Crystal	Space group	System	Method	γ_surf [J m-2]
(100) ZrGe2O6 surface	C2/c	O-terminated, with Ge, O and O beneath	r2SCAN	0.7
(01-111) PtSe surface	R-3m	terminated by Se (out of PtSe), with PtSe, PtSe, Pt (out of PtSe) and PtSe beneath	r2SCAN+rVV10	0.7
Ta2CN	P4/mmm	(110) surface, ending in Ta2CN over Ta2CN	r2SCAN	1.4
(20-1) Y2SnSe4 surface	C2/m	Se-terminated, with Y beneath	r2SCAN+rVV10	0.5
(10-2) MoSbOF9 surface	P21/c	F-terminated, with F beneath	r2SCAN+rVV10	0.1
NbRh3	Pm-3m	(111) surface, ending in NbRh3 over NbRh3	r2SCAN	2.5
(001) NiAu2F8 surface	P21/c	F-terminated, with F and Au beneath	r2SCAN+U	0.6
Ba3LaTe4	Cmmm	(201) surface, ending in Te over Ba3LaTe2	r2SCAN+rVV10	0.4